First-principles data

According to r2SCAN meta-GGA, B substituting for Si at the type-B CoSi2(111)/Si(111) interface (areal density 1.95 × 10¹⁴ cm⁻²) (remark: another sort of site lies lower; the contact is strongly strained; a lone dopant may differ; an idealized interface; this method failed its lab check) has a segregation energy (from the interior of Si) of -0.18 eV, a segregation energy (from the interior of CoSi2) of -0.64 eV and a partition energy (inside CoSi2 less inside Si) of 0.46 eV.
According to HSE06 hybrid DFT, Sn in place of Ge at the interface of GaAs on Ge(001) (1.55×10¹⁴ per cm²) has a segregation energy (from the interior of Ge) of -0.19 eV and a shift of the band offsets (GaAs less Ge) of -0.01 eV.
At the r2SCAN meta-GGA level, Te in place of Si at the interface of TiSi(101) on Si(001) (1.69×10¹⁴ per cm²) (remark: a nearly equal site gives another shift; a lone dopant may differ; an idealized interface; this method failed its lab check) shows a segregation energy (from the interior of TiSi) of -1.46 eV, a partition energy (inside TiSi less inside Si) of 0.17 eV and a shift of the electron barrier (doped less clean) of -0.04 eV.
According to HSE06 hybrid DFT, Si→Se substitution at the NiSi2(001)/Si(001) junction interface (areal density 1.69 × 10¹⁴ cm⁻²) (remark: a lone dopant may differ; an idealized interface; the same calculation in r2SCAN failed its lab check) has a segregation energy (from the interior of Si) of -0.67 eV, a segregation energy (from the interior of NiSi2) of -0.77 eV, a partition energy (inside NiSi2 less inside Si) of 0.10 eV and a shift of the electron barrier (doped less clean) of -0.03 eV.
At the HSE06 hybrid DFT level, NiSi0.5Ge0.5(10-1)/Si0.5Ge0.5(111) interface with Mo substituted for Ni (areal density 1.88 × 10¹⁴ cm⁻²) (remark: an idealized interface; the same calculation in r2SCAN failed its lab check) shows a segregation energy (from the interior of NiSi0.5Ge0.5) of -0.93 eV and a shift of the electron barrier (doped less clean) of 0.18 eV.
According to HSE06 hybrid DFT, Ir in place of Ni at the interface of NiSi2(001) on Si(001) (1.69×10¹⁴ per cm²) (remark: an idealized interface; the same calculation in r2SCAN failed its lab check) has a segregation energy (from the interior of NiSi2) of 0.15 eV and a shift of the electron barrier (doped less clean) of 0.02 eV.
At the r2SCAN meta-GGA level, Bi substituting for Ge or Si at the interface of Ge grown on Si0.25Ge0.75(001) (areal density 1.59 × 10¹⁴ cm⁻²) (remark: the alloy is an ordered stand-in) shows a segregation energy (from the interior of Si0.25Ge0.75) of 0.00 eV, a segregation energy (from the interior of Ge) of -0.02 eV and a partition energy (inside Ge less inside Si0.25Ge0.75) of 0.02 eV.
According to HSE06 hybrid DFT, P_Si at the abrupt SiO2/Si(111) interface (areal density 1.95 × 10¹⁴ cm⁻²) (remark: an idealized interface; this method failed its lab check) has a segregation energy (from the interior of Si) of -0.27 eV.
At the r2SCAN meta-GGA level, interstitial Na at the GaAs/Ge(110) interface (areal density 1.46 × 10¹⁴ cm⁻²) shows a segregation energy (from the interior of Ge) of -0.14 eV, a segregation energy (from the interior of GaAs) of -0.13 eV and a partition energy (inside GaAs less inside Ge) of 0.00 eV.
At the HSE06 hybrid DFT level, interstitial Br at the Si/Si0.75Ge0.25(001) interface (areal density 1.66 × 10¹⁴ cm⁻²) (remark: the alloy is an ordered stand-in) shows a segregation energy (from the interior of Si0.75Ge0.25) of 0.00 eV, a segregation energy (from the interior of Si) of -0.04 eV and a partition energy (inside Si less inside Si0.75Ge0.25) of 0.04 eV.
According to r2SCAN meta-GGA, interfacial carbon impurity on silicon lattice sites, epitaxial CoSi2(111) on Si(111), type B (areal density 0.65 × 10¹⁴ cm⁻²) (remark: another sort of site lies lower; a nearly equal site gives another shift; the contact is strongly strained; an idealized interface; this method failed its lab check) has a segregation energy (from the interior of Si) of 0.04 eV and a segregation energy (from the interior of CoSi2) of -1.78 eV.
According to HSE06 hybrid DFT, P-doped TiSi(010)/Si(110) interface (P on Si site) (areal density 1.59 × 10¹⁴ cm⁻²) (remark: the contact is strongly strained; an idealized interface; the same calculation in r2SCAN failed its lab check) has a segregation energy (from the interior of Si) of -1.14 eV, a segregation energy (from the interior of TiSi) of -0.12 eV and a partition energy (inside TiSi less inside Si) of -1.02 eV.
According to r2SCAN meta-GGA, Al- or In-site Sc at the In0.5Al0.5As-on-InP(001) interface (areal density 1.43 × 10¹⁴ cm⁻²) has a segregation energy (from the interior of InP) of -0.01 eV, a segregation energy (from the interior of In0.5Al0.5As) of -0.17 eV, a partition energy (inside In0.5Al0.5As less inside InP) of 0.16 eV and a shift of the band offsets (In0.5Al0.5As less InP) of 0.00 eV.
At the r2SCAN meta-GGA level, Ga replacing Ge or Si at the interface between Si0.5Ge0.5 and the Si(110) substrate (areal density 0.6 × 10¹⁴ cm⁻²) (remark: the alloy is an ordered stand-in) shows a segregation energy (from the interior of Si) of -0.22 eV and a segregation energy (from the interior of Si0.5Ge0.5) of 0.03 eV.
At the r2SCAN meta-GGA level, substitutional Mo on the Ti site at the C49-TiSi2(010)/Si0.5Ge0.5(001) interface (areal density 0.81 × 10¹⁴ cm⁻²) (remark: an idealized interface; this method failed its lab check) shows a segregation energy (from the interior of C49-TiSi2) of -0.79 eV and a shift of the electron barrier (doped less clean) of -0.03 eV.
At the HSE06 hybrid DFT level, Ni in place of Pt at the interface of PtSi(001) on Si(001) (0.84×10¹⁴ per cm²) (remark: another sort of site lies lower; an idealized interface; the same calculation in r2SCAN failed its lab check) shows a segregation energy (from the interior of PtSi) of -0.06 eV and a shift of the electron barrier (doped less clean) of -0.01 eV.